Formula, Space group, Theory, Result
D024 HfPd3, P63/mmc, r²SCAN, nearest neighbours (Pd–Pd) 2.77 Å; nearest neighbours (Hf–Pd) 2.81 Å
BaPt2S3, P41212, r²SCAN, nearest neighbours (Pt–S) 2.30 Å; nearest neighbours (Ba–S) 3.19 Å
Hg2ZnSe3, Cc, r2SCAN+rVV10, nearest neighbours (Zn–Se) 2.44 Å; nearest neighbours (Hg–Se) 2.65 Å
Magnéli phase V8O15, -, r²SCAN, nearest neighbours (V–O) 1.72 Å
Hg3Te2Se, Imm2, r2SCAN+rVV10, nearest neighbours (Hg–Se) 2.66 Å; nearest neighbours (Hg–Te) 2.81 Å
AlSiP3, Pnma, r²SCAN, nearest neighbours (P–P) 2.18 Å; nearest neighbours (Si–P) 2.24 Å; nearest neighbours (Al–P) 2.46 Å
Ag6Mo10O33, P-1, r²SCAN, nearest neighbours (Mo–O) 1.70 Å; nearest neighbours (Ag–O) 2.27 Å
CoAsS, Pmn21, r²SCAN, nearest neighbours (Co–S) 2.25 Å; nearest neighbours (Co–As) 2.32 Å
Y2OS2, P21/c, r²SCAN, nearest neighbours (Y–O) 2.25 Å; nearest neighbours (Y–S) 2.74 Å
LuV2O6, P-1, r2SCAN+U, nearest neighbours (V–O) 1.69 Å; nearest neighbours (Lu–O) 2.18 Å
LiNbO3-type manganese metastannate, -, r2SCAN+U, nearest neighbours (Sn–O) 2.04 Å; nearest neighbours (Mn–O) 2.11 Å
BiPaSe4, P2/m, r2SCAN+rVV10, nearest neighbours (Pa–Se) 2.74 Å; nearest neighbours (Bi–Se) 2.93 Å
NaSbAt4, C2/m, r2SCAN+rVV10, nearest neighbours (Sb–At) 3.10 Å; nearest neighbours (Na–At) 3.20 Å
IrCuB, Fdd2, r²SCAN, nearest neighbours (Ir–B) 2.05 Å; nearest neighbours (Cu–B) 2.21 Å
Hf3TaC4, R-3m, r²SCAN, nearest neighbours (Ta–C) 2.25 Å; nearest neighbours (Hf–C) 2.29 Å
PaOI2, R3m, r2SCAN+rVV10, nearest neighbours (Pa–O) 2.25 Å; nearest neighbours (Pa–I) 3.27 Å
Ca(NH2SO3)2·4H2O, C2/c, r2SCAN+rVV10, nearest neighbours (H–O) 0.97 Å; nearest neighbours (N–H) 1.02 Å; nearest neighbours (S–O) 1.46 Å; nearest neighbours (Ca–O) 2.42 Å
Sr4Mn3O10, Cmce, r2SCAN+U, nearest neighbours (Mn–O) 1.79 Å; nearest neighbours (Sr–O) 2.41 Å
MgRu2O6, P4_2/mnm, r²SCAN, nearest neighbours (Ru–O) 1.91 Å; nearest neighbours (Mg–O) 2.05 Å
RhSeBr, C2/m, r2SCAN+rVV10, nearest neighbours (Rh–Se) 2.42 Å; nearest neighbours (Rh–Br) 2.61 Å
Ba2MnReO6, Fm-3m, r2SCAN+U, nearest neighbours (Re–O) 1.92 Å; nearest neighbours (Mn–O) 2.17 Å; nearest neighbours (Ba–O) 2.90 Å
NiVTe4, P2/m, r2SCAN+rVV10, nearest neighbours (Ni–Te) 2.54 Å; nearest neighbours (V–Te) 2.70 Å
Ca4O3(OH)2, P-3m1, r2SCAN+rVV10, nearest neighbours (O–H) 0.96 Å; nearest neighbours (Ca–O) 2.31 Å
In2AlAs3, I-4m2, r2SCAN+rVV10, nearest neighbours (Al–As) 2.48 Å; nearest neighbours (In–As) 2.61 Å